Computed values

DFT (PBEsol) gives the (100) surface of BaAuIn3 [I4mm] (9.5 Å film) a work function of 3.5 eV. r2SCAN meta-GGA predicts that the (11-20) surface of InGa4P5 [R3m] (3.9 Å film) has a surface energy of 0.6 J/m2. HSE06 hybrid DFT gives the (10-10) surface of V3Mo3Sb2 [R32] (4.1 Å film) a density of states within about 0.2 eV of the Fermi level of 0.534 states/eV per atom. HSE06 hybrid DFT gives the (10-10) surface of LaCoZn [P-62m] (12.1 Å film) a computed band gap of 0.0 eV.